{"formula": "cesium potassium cobalt selenide Cs2KCo3Se6", "sg": "No. 12", "xc": "GLLB-SC", "calculated energy gap [eV]": 1.18}
{"formula": "BaMgH2O2At2", "sg": "No. 8", "xc": "HSE06", "remark": "without LO-TO splitting", "top zone-centre optical mode [cm⁻¹]": 3761}
{"formula": "indium gallium silicide InGa2Si", "sg": "No. 47", "xc": "LDA", "remark": "doubtful: the k-mesh, or the interpolation on it, may be too coarse", "mean density of states in a window of roughly ±0.2 eV centred on EF [states/eV per atom]": 0.441, "average band velocity magnitude at EF [10⁵ m/s]": 9.227}
{"formula": "BaAu2SiS3Se", "sg": "P1", "xc": "r2SCAN", "a-axis lattice constant [Å]": 6.360, "lattice parameter b [Å]": 6.440, "unit-cell parameter c [Å]": 6.508, "crystal density [g/cm3]": 5.963, "⟨dNN⟩ [Å]": 2.354}
{"formula": "Zn4Se3Te", "sg": "Cm", "xc": "HSE06", "calculated energy gap [eV]": 1.92}
{"formula": "MoCu4 intermetallic", "sg": "No. 166", "xc": "r2SCAN", "remark": "without LO-TO splitting", "top zone-centre optical mode [cm⁻¹]": 247}
{"formula": "KMgAsCl6", "sg": "No. 149", "case": "on the lattice of KMgSbCl6", "xc": "PBEsol", "wavenumber of the lowest-lying optical phonon at the Brillouin zone centre (negative if imaginary) [cm⁻¹]": 53.99, "orientationally averaged electronic relative permittivity εr,∞": 3.109, "mean long-wavelength refractive index": 1.763, "extraordinary minus ordinary refractive index": -0.174}
{"formula": "TaRh2Ni", "sg": "P4/mmm", "xc": "PBEsol", "intrinsic resistivity at 300 K [uOhm cm]": 19.0}
{"formula": "Sn3SSeTe", "sg": "No. 156", "xc": "LDA", "remark": "doubtful: it includes the strain energy of another functional's geometry", "E_form [eV atom⁻¹]": -0.40}
{"formula": "In4AlAs2P3", "sg": "No. 44", "xc": "HSE06", "calculated smallest valence-to-conduction band gap at the same k-point [eV]": 1.270, "directional harmonic mean hole mass ⟨1/mh*⟩⁻¹ [m0]": 0.187}
{"formula": "ZnCo2Ga intermetallic", "sg": "No. 225", "xc": "PBEsol", "average band velocity magnitude at EF [10⁵ m/s]": 3.602}
{"formula": "scandium indium zirconium nitride ScInZr2N4", "sg": "No. 65", "xc": "HSE06", "E_form [eV atom⁻¹]": -1.28}
{"formula": "cobalt nickel zinc nitride Co2NiZnN", "sg": "No. 123", "xc": "SCAN", "remark": "doubtful: the cells may be in different spin or electronic states, so their differences needn't come from the stated change", "mean density of states in a window of roughly ±0.2 eV centred on EF [states/eV per atom]": 0.227, "spin polarisation of the electronic states near the Fermi level [%]": -1.71, "highest spin magnetic moment among all atomic sites [Bohr magnetons]": 1.369}
{"formula": "TlVOBr3Cl", "sg": "No. 1", "xc": "HSE06", "calculated energy gap [eV]": 1.11}
{"formula": "ZrV2C", "sg": "Cmcm", "case": "on the lattice of NbV2C", "xc": "PBEsol", "calculated energy gap [eV]": 0.00}
{"formula": "BiIn2ScTe6", "sg": "Cm", "xc": "r2SCAN+rVV10", "calculated energy gap [eV]": 0.34}